Calculated properties

Within r2SCAN meta-GGA, a V_Zn^{0} center in hexagonal GaHf4N2Zn (P-6m2) (32-atom host supercell) is found to have an average displacement of first-nearest-neighbor atoms away from the defect site of -0.025 angstrom and a maximum atomic displacement in the host lattice of 0.135 angstrom. Within r2SCAN meta-GGA, a V_Ba^{0} center in tetragonal AgBaSn (P4/nmm) (24-atom host supercell) is found to have an average displacement of first-nearest-neighbor atoms away from the defect site of 0.014 angstrom and a maximum atomic displacement in the host lattice of 0.309 angstrom. Within r2SCAN meta-GGA, a V_Bi^{0} center (site 2 of 2) in triclinic Bi2Se3 (P-1) (30-atom host supercell) is found to have an average displacement of first-nearest-neighbor atoms away from the defect site of 0.034 angstrom and a maximum atomic displacement in the host lattice of 0.622 angstrom. A neutral S vacancy (site 3 of 4) in MgZn7S4Se4 (P3m1) (48-atom cell) was studied in r2SCAN meta-GGA, where its average displacement of first-nearest-neighbor atoms away from the defect site equals -0.281 angstrom and its maximum atomic displacement in the host lattice equals 0.738 angstrom. A Hf_Mg^{0} center in cubic HfMgPtZn (F-43m) (32-atom host supercell) was studied in r2SCAN meta-GGA, where its average displacement of first-nearest-neighbor atoms away from the defect site equals -0.034 angstrom and its maximum atomic displacement in the host lattice equals 0.128 angstrom. An In_Ga^{0} center (site 4 of 4) in monoclinic ordered In0.375Ga0.5Al0.125Sb (Pm) (32-atom host supercell) was studied in r2SCAN meta-GGA, where its average displacement of first-nearest-neighbor atoms away from the defect site equals 0.116 angstrom and its maximum atomic displacement in the host lattice equals 0.128 angstrom. A V_Sr^{0} center (8-fold site) in triclinic AlAsGeSr2 (P-1) (30-atom host supercell) was studied in r2SCAN meta-GGA, where its average displacement of first-nearest-neighbor atoms away from the defect site equals -0.203 angstrom and its maximum atomic displacement in the host lattice equals 1.042 angstrom. Within r2SCAN meta-GGA, a V_W^{0} center (next to 4 Mo, 2 Ta and 2 W) in monoclinic Mo4Ta4W3 (C2/m) (44-atom host supercell) is found to have an average displacement of first-nearest-neighbor atoms away from the defect site of -0.042 angstrom and a maximum atomic displacement in the host lattice of 0.121 angstrom. A V_Br^{0} center (site 1 of 3) in monoclinic Br5Li3Tl2 (C2/m) (30-atom host supercell) was studied in r2SCAN meta-GGA, where its average displacement of first-nearest-neighbor atoms away from the defect site equals -0.039 angstrom and its maximum atomic displacement in the host lattice equals 0.218 angstrom. A V_S^{0} center (next to 2 La, 1 Na and 3 Sr) in monoclinic LaNaS4Sr2 (P2/m) (32-atom host supercell) was studied in r2SCAN meta-GGA, where its average displacement of first-nearest-neighbor atoms away from the defect site equals 0.007 angstrom and its maximum atomic displacement in the host lattice equals 0.037 angstrom. Within DFT (PBEsol), a V_As^{0} center (site 5 of 6) in triclinic As6GaIn6N (P1) (42-atom host supercell) (remark: doubtful: the cells may differ in a second way, such as a distortion that only some of them made, so their differences needn't come from the stated change) is found to have an average displacement of first-nearest-neighbor atoms away from the defect site of -0.397 angstrom and a maximum atomic displacement in the host lattice of 1.326 angstrom. Within r2SCAN meta-GGA, a Zn_Hf^{0} center in hexagonal AuHfZn4 (P6/mmm) (36-atom host supercell) is found to have an average displacement of first-nearest-neighbor atoms away from the defect site of -0.049 angstrom and a maximum atomic displacement in the host lattice of 0.069 angstrom. A V_Ag^{0} center (site 1 of 3) in tetragonal Ag4As3Ba2Bi (P-4m2) (30-atom host supercell) was studied in r2SCAN meta-GGA, where its average displacement of first-nearest-neighbor atoms away from the defect site equals 0.033 angstrom and its maximum atomic displacement in the host lattice equals 0.170 angstrom. A V_Se^{0} center (site 3 of 3) in monoclinic Ga2Se3 (C2/m) (30-atom host supercell) was studied in r²SCAN+D3(BJ), where its average displacement of first-nearest-neighbor atoms away from the defect site equals -0.066 angstrom and its maximum atomic displacement in the host lattice equals 0.651 angstrom. Within r2SCAN meta-GGA, a neutral Ag vacancy (site 2 of 9) in Ag9Cu3Sn4 (Pm) (32-atom cell) is found to have an average displacement of first-nearest-neighbor atoms away from the defect site of -0.032 angstrom and a maximum atomic displacement in the host lattice of 0.236 angstrom. A V_Cu^{0} center in orthorhombic AlCuTi2 (Pmmm) (32-atom host supercell) was studied in r2SCAN meta-GGA, where its average displacement of first-nearest-neighbor atoms away from the defect site equals 0.017 angstrom and its maximum atomic displacement in the host lattice equals 0.170 angstrom. Within r2SCAN meta-GGA, a neutral Hf vacancy (12-fold site) in Hf3Ni4Si4 (Immm) (33-atom cell) is found to have an average displacement of first-nearest-neighbor atoms away from the defect site of -0.039 angstrom and a maximum atomic displacement in the host lattice of 0.149 angstrom. Within r2SCAN meta-GGA, an Au_Pd^{0} center in tetragonal AuIn3Pd4 (P4/mmm) (32-atom host supercell) (remark: doubtful: the result may have an error that comes from the set-up or the analysis) is found to have an average displacement of first-nearest-neighbor atoms away from the defect site of 0.028 angstrom. Within r2SCAN meta-GGA, a V_Pt^{0} center in monoclinic AuBi6Pt (C2/m) (32-atom host supercell) is found to have an average displacement of first-nearest-neighbor atoms away from the defect site of -0.123 angstrom and a maximum atomic displacement in the host lattice of 0.178 angstrom. Within r2SCAN meta-GGA, a Zr_Mg^{0} center in tetragonal MgTi2Zr3 (P4/mmm) (24-atom host supercell) is found to have an average displacement of first-nearest-neighbor atoms away from the defect site of -0.041 angstrom and a maximum atomic displacement in the host lattice of 0.061 angstrom. Within r2SCAN meta-GGA, a V_Mo^{0} center in tetragonal MoPd2 (I4/mmm) (27-atom host supercell) is found to have an average displacement of first-nearest-neighbor atoms away from the defect site of -0.012 angstrom and a maximum atomic displacement in the host lattice of 0.054 angstrom. Within r2SCAN meta-GGA, a V_Au^{0} center in tetragonal AuRh3Y4 (P4/mmm) (32-atom host supercell) is found to have an average displacement of first-nearest-neighbor atoms away from the defect site of -0.008 angstrom and a maximum atomic displacement in the host lattice of 0.044 angstrom. A V_Na^{0} center in monoclinic AgNaSe4Y2 (P2/m) (32-atom host supercell) was studied in r2SCAN meta-GGA, where its average displacement of first-nearest-neighbor atoms away from the defect site equals 0.016 angstrom and its maximum atomic displacement in the host lattice equals 0.170 angstrom. Within r2SCAN meta-GGA, a neutral Ta-on-Na antisite in NaSr3TaO6 (R-3c) (44-atom cell) is found to have an average displacement of first-nearest-neighbor atoms away from the defect site of -0.111 angstrom and a maximum atomic displacement in the host lattice of 0.116 angstrom.